Calculated properties

At the r2SCAN level, Cu_Pt[0] in AlCu2Pt [P4/mmm] (32-site supercell) shows an average outward movement of the atoms coordinating the defect site of -0.023 Å and a largest host-atom relaxation distance of 0.039 Å.
According to r2SCAN, V_Rh[0] in La3Rh2 [R-3] (30-site supercell) has an average outward movement of the atoms coordinating the defect site of 0.058 Å and a largest host-atom relaxation distance of 0.214 Å.
At the r2SCAN+D3(BJ) level, V_Ta[0] (site 2 of 2) in Hf3S3Se7Ta2 [P3m1] (45-site supercell) shows an average outward movement of the atoms coordinating the defect site of 0.199 Å and a largest host-atom relaxation distance of 0.442 Å.
According to r2SCAN, V_La[0] in CuLa2Si2Zn [P-6m2] (24-site supercell) has an average outward movement of the atoms coordinating the defect site of 0.009 Å and a largest host-atom relaxation distance of 0.117 Å.
According to r2SCAN, V_N[0] (site 3 of 6) in ordered Sc0.5In0.375Al0.125N [Pmm2] (32-site supercell) has an average outward movement of the atoms coordinating the defect site of 0.042 Å and a largest host-atom relaxation distance of 0.204 Å.
At the r2SCAN level, V_Ba[0] in Ag4BaPd2 [I4/mmm] (28-site supercell) shows an average outward movement of the atoms coordinating the defect site of -0.080 Å and a largest host-atom relaxation distance of 0.398 Å.
According to r2SCAN, V_Ag[0] (site 1 of 2) in Ag4LaMg5 [P4/mmm] (40-site supercell) has an average outward movement of the atoms coordinating the defect site of -0.067 Å and a largest host-atom relaxation distance of 0.158 Å.
At the r2SCAN+D3(BJ) level, V_In[0] (next to 1 Ga, 1 Se and 2 Te) in ordered In0.75Ga0.25Te0.5Se0.5 [Pm] (32-site supercell) shows an average outward movement of the atoms coordinating the defect site of -0.420 Å and a largest host-atom relaxation distance of 1.728 Å.
At the r2SCAN level, a neutral W vacancy (6-fold site) in Ta2WAlC2 [P3m1] (48-atom cell) shows an average outward movement of the atoms coordinating the defect site of -0.008 Å and a largest host-atom relaxation distance of 0.079 Å.
According to r2SCAN, a neutral Mo vacancy in ScMo2Al4 [I4/mmm] (28-atom cell) has an average outward movement of the atoms coordinating the defect site of -0.026 Å and a largest host-atom relaxation distance of 0.085 Å.
According to r2SCAN, V_N[0] (site 2 of 2) in N6ScTi5 [C2/m] (36-site supercell) has an average outward movement of the atoms coordinating the defect site of 0.093 Å and a largest host-atom relaxation distance of 0.122 Å.
At the r2SCAN level, Pt_Pd[0] in InPdPt [C2/m] (36-site supercell) shows an average outward movement of the atoms coordinating the defect site of 0.004 Å and a largest host-atom relaxation distance of 0.030 Å.
At the r2SCAN level, In_As[0] (site 3 of 3) in As3Ga2In4Sb3 [P1] (36-site supercell) shows an average outward movement of the atoms coordinating the defect site of 0.105 Å and a largest host-atom relaxation distance of 0.216 Å.
According to r2SCAN, a neutral In vacancy (next to 4 Sb) in In3NSb2 [I-4m2] (30-atom cell) has an average outward movement of the atoms coordinating the defect site of -0.498 Å and a largest host-atom relaxation distance of 0.608 Å.
At the r2SCAN level, a neutral Ni vacancy (site 2 of 2) in LiNiSO4F [P-1] (32-atom cell) shows an average outward movement of the atoms coordinating the defect site of 0.118 Å and a largest host-atom relaxation distance of 0.255 Å.
According to r2SCAN, a neutral Pt vacancy in PtCu3 [Pm-3m] (32-atom cell) has an average outward movement of the atoms coordinating the defect site of -0.046 Å and a largest host-atom relaxation distance of 0.046 Å.
According to r2SCAN, V_Ni[0] (12-fold site) in MgNi3 [P-4m2] (24-site supercell) has an average outward movement of the atoms coordinating the defect site of -0.012 Å and a largest host-atom relaxation distance of 0.098 Å.
According to PBEsol, a neutral In vacancy (next to 2 N and 2 P) in In2Al2N3P [Pm] (under -2.4% of biaxial strain in the (001) plane (on the ordered crystal's own axes), 32-atom cell) has an average outward movement of the atoms coordinating the defect site of -0.293 Å and a largest host-atom relaxation distance of 0.674 Å.
At the r2SCAN level, V_Zr[0] in Ir3PtSi4Zr2 [P-4m2] (30-site supercell) shows an average outward movement of the atoms coordinating the defect site of -0.002 Å and a largest host-atom relaxation distance of 0.148 Å.
According to r2SCAN, V_Al[0] in AgAl3Ge2La3 [P31m] (27-site supercell) has an average outward movement of the atoms coordinating the defect site of 0.131 Å and a largest host-atom relaxation distance of 0.226 Å.
According to r2SCAN, V_O[0] (site 1 of 2) in Nb3O6W [P1] (30-site supercell) (remark: doubtful: the cells may differ in a second way, such as a distortion that only some of them made, so their differences needn't come from the stated change) has an average outward movement of the atoms coordinating the defect site of -0.142 Å and a largest host-atom relaxation distance of 0.267 Å.
According to r2SCAN, V_Ga[0] (site 3 of 6) in Ga8N7P [Cm] (32-site supercell) has an average outward movement of the atoms coordinating the defect site of -0.624 Å and a largest host-atom relaxation distance of 1.872 Å.
According to r2SCAN, V_Mo[0] (next to 6 Al and 6 Pt) in Al4Mo2NbPt4 [Cm] (33-site supercell) has an average outward movement of the atoms coordinating the defect site of -0.021 Å and a largest host-atom relaxation distance of 0.158 Å.
At the r2SCAN level, Na_Sn[0] (6-fold site) in ordered K0.5Na0.5SnCl3 [R3] (30-site supercell) shows an average outward movement of the atoms coordinating the defect site of -0.045 Å and a largest host-atom relaxation distance of 0.836 Å.